Calculated properties

formula; space group; functional; result
SrCaZnAl intermetallic; F-43m, #216; r²SCAN; "states at the Fermi level per eV per atom of its element (Sr 4d) 0.55; states at the Fermi level per eV per atom of its element (Ca 3d) 0.42; states at the Fermi level per eV per atom of its element (Zn 3d) 0.008; states at the Fermi level per eV per atom of its element (Al 3p) 1.07"
Sr3Fe2PtO9; P-3m1; r2SCAN+U; "absorption of a small sphere in water (400 to 700 nm) 14 μm²/μm³; absorption of a small sphere in water (700 to 1350 nm) 14 μm²/μm³"
La2UPuN6 (lanthanum uranium plutonium nitride); P21/c, #14; r²SCAN; magnetic moment 0.2 μB per atom
Sn5(PO4)6; R-3, #148; r2SCAN + SOC; "valence spin splitting 0.00 meV; valence spin splitting coefficient α 0.00 eV Å; conduction spin splitting 0.00 meV; conduction spin splitting coefficient α 0.00 eV Å"
Ca2SCl2; R-3m, #166; HSE06; "computed least direct gap 5.43 eV; computed band gap with spin-orbit coupling 4.83 eV"
Fe13Si2 (iron silicide); P-1, #2; r²SCAN; "log moment slope with log volume 0.80; hydrostatic bulk modulus 166 GPa"
Rh3AgIn4 intermetallic; R-3m, #166; r²SCAN; "unscreened plasma energy of free electrons 4.35 eV; least unscreened plasma energy over polarisations 2.82 eV; lowest plasmon 11.71 eV; plasmonic quality −ε1/ε2 at 633 nm 0.27; sunlight absorbed by an opaque piece 41 %; daylight through a 10 nm film 42 %"
NiInNbS3; Cmcm; r²SCAN; "elastic constant (C44) 9.0 GPa; elastic constant (C55) 42.1 GPa; elastic constant (C66) 27.0 GPa"